Simulation summary

According to GGA-PBEsol, Si substituting for Al (SiAl) (next to 8 Al and 3 Mn) in Al8Mn5 [R3m] (substitution level 1/16) has a density of states within about 0.4 eV of the Fermi energy of 0.668 states/eV per atom, a spin polarisation in the vicinity of the Fermi level of -7.30 %, a cell spin magnetic moment of 1.395 Bohr magnetons and a maximum spin magnetic moment on a single atom of 0.761 Bohr magnetons.
According to r2SCAN+SOC, the neutral Al vacancy (VAl) (site 3 of 4) in Al9Cu2Ir [P4/mmm] (supercell size: 48 atoms) has a density of states within about 0.4 eV of the Fermi energy of 0.331 states/eV per atom.
At the r²SCAN level, Bi substituting for Te (BiTe) (site 1 of 2) in Y4SiGeTe2 [P2/m] (substitution level 1/8) shows a density of states within about 0.4 eV of the Fermi energy of 0.276 states/eV per atom.
At the r²SCAN level, vanadium substituting for In (6-fold site) in In3Pd2 [P-3m1] (substitution level 1/18) shows a density of states within about 0.4 eV of the Fermi energy of 0.325 states/eV per atom, a spin polarisation in the vicinity of the Fermi level of 17.08 %, a cell spin magnetic moment of 2.909 Bohr magnetons and a maximum spin magnetic moment on a single atom of 2.616 Bohr magnetons.
At the LDA level, Bi2Pd4AgY [P4/mmm] shows a density of states within about 0.4 eV of the Fermi energy of 0.490 states/eV per atom.
According to HSE, a neutral Ni vacancy in SrNi2Si2 [I4/mmm] (25-atom cell) has a density of states within about 0.4 eV of the Fermi energy of 0.412 states/eV per atom.
At the HISS level, Lu substituting for Sr (LuSr) in Cu3Sr2O5 [Cmmm] (substitution level 1/8) shows a density of states within about 0.4 eV of the Fermi energy of 0.198 states/eV per atom.
According to HISS, Ba5NbN4F2 [Amm2] has a density of states within about 0.4 eV of the Fermi energy of 0.165 states/eV per atom.
At the r2SCAN+SOC level, Ru3As2 [P-3m1] shows a density of states within about 0.4 eV of the Fermi energy of 0.649 states/eV per atom.
At the OFR2 level, a neutral Mn interstitial (Mn_i) in CrMn4O8 [C2/m] (supercell size: 26 atoms) (remark: not the ground state) shows a density of states within about 0.4 eV of the Fermi energy of 0.379 states/eV per atom, a spin polarisation in the vicinity of the Fermi level of -10.19 %, a cell spin magnetic moment of 40.26 Bohr magnetons and a maximum spin magnetic moment on a single atom of 4.268 Bohr magnetons.
At the HSE level, In substituting for Ge (InGe) in PdHfGe [P63mc] (substitution level 1/12) shows a density of states within about 0.4 eV of the Fermi energy of 0.113 states/eV per atom.
At the r²SCAN level, Ca3La2 [R-3m] shows a density of states within about 0.4 eV of the Fermi energy of 1.274 states/eV per atom.
According to HSE, MoNbHf4C5N [P1] has a density of states within about 0.4 eV of the Fermi energy of 0.306 states/eV per atom and an E_mix (ref. Hf4NbMoN6 and Hf4NbMoC6, both Amm2) of -5.604 meV/atom.
At the r2SCAN+SOC level, GaAlCu3Y2 [Cm] shows a density of states within about 0.4 eV of the Fermi energy of 0.520 states/eV per atom and an E_mix (ref. Y2Cu3Ga2 and Y2Cu3Al2, both C2/m) of 3.752 meV/atom.
According to r2SCAN+SOC, Y4C5 [Pbam] has a density of states within about 0.4 eV of the Fermi energy of 0.347 states/eV per atom.
At the r²SCAN level, Li substituting for Pd (LiPd) (site 1 of 3) in AgPd3La4 [Pmm2] (substitution level 1/12) shows a density of states within about 0.4 eV of the Fermi energy of 0.819 states/eV per atom.